With rev-vdW-DF2, we obtain for the reaction MoCp2Cl2* → MoCp2Cl* + Cl* on Mo(110) precovered with 14.3 Zn per nm² (1.75 nm² of surface per periodic cell) a d(Mo–Cl) at the transition state for the bond being cleaved of 3.27 Å, a transition-state imaginary-mode wavenumber with immobile slab atoms, sign dropped of 49 1/cm, a net charge on the adsorbate at the saddle point (Bader partitioning) of -0.57 e and a zero-point vibrational energy correction to the forward reaction barrier of -0.04 eV.